First-principles data

Within r2SCAN+rVV10, CaGe2As2 (R-3m, No. 166) is found to have a ΔEf of -0.49 eV/atom. Ba3Zn2Sn2 (C2/m) was studied in r2SCAN, where its average DOS within approximately ±0.4 eV of the Fermi level equals 0.560 states/eV per atom. A neutral O interstitial defect (O_i) in Ni6CoMn (C2/m, No. 12) (32-site supercell) was studied in HSE06, where its average DOS within approximately ±0.4 eV of the Fermi level equals 0.256 states/eV per atom, its spin polarization near EF equals -14.63 % and its maximum site-projected spin moment equals 3.870 μB. Na2KAsI6 (R3, No. 146) was studied in DD-r2SCANH, where its calculated largest Eg near the Fermi energy equals 4.192 eV and its calculated energy gap between occupied and unoccupied states equals 4.192 eV. A free-standing 2D crystal of ordered MoS1.5Te0.5 (Pmc21, No. 26) (2 layers thick) was studied in HSE06, where its calculated smallest direct gap equals 0.948 eV. a (11-20)-oriented NiF3 surface (R-3, No. 148) (4.8 Å slab) was studied in PBEsol, where its maximum site-projected spin moment equals 0.756 μB. V2OF4 (P-1, No. 2) was studied in r2SCAN, where its maximum site-projected spin moment equals 1.600 μB. Within rVV10, At2Br5Cl (Cm) is found to have a mean nearest-neighbour distance of Cl of 2.591 Å and a mean nearest-neighbour distance of Br of 2.795 Å. Within PBEsol, a Co-on-Mo substitution (CoMo) in Cr3Si-type Mo3Si (1 out of 24) is found to have a substitutional energy of 1.10 eV. Within r2SCAN, a Pd-on-Cu substitution (PdCu) (site 2 of 5) in Cu10ZrSr (Pmmm, No. 47) (1 out of 20) is found to have a lattice constant a of 4.024 Å, a b-axis lattice constant of 4.999 Å, a lattice constant c of 8.802 Å, an average distance from the impurity site to the 8 nearest atoms of 2.645 Å and a relative change in mean atomic volume of 0.861 %. Within r2SCAN, an Au-on-Pd substitution (AuPd) in PdScY (Pnma, No. 62) (1 out of 8) is found to have a lattice constant a of 6.966 Å, a b-axis lattice constant of 4.713 Å, a lattice constant c of 8.410 Å, an average distance from the impurity site to the 9 nearest atoms of 3.030 Å and a relative change in mean atomic volume of 0.503 %. Within HSE06, a (1 0 0)-oriented TaBa2As3 surface (Cmcm, No. 63) (6.4 Å slab) is found to have an electron work function of 2.16 eV.